Calculations on a full inhibitor layer of pentanenitrile (bound by BuCN + H* → C5H10N*) on amorphous Al2O3 with 7.2 OH per nm² (1.11 nm² cell, 4.5 molecules per nm²) with ωB97M-V//r2SCAN+rVV10 (remark: r2SCAN+rVV10 missed its lab check on layers' densities and losses; one patch of a glass that a learned potential made; sensitive to the site; the slab has a lower form; this layer may not form) yield an average reaction energy per molecule of -1.06 eV and an energy change on re-adsorption of the most loosely bound inhibitor molecule of -0.85 eV.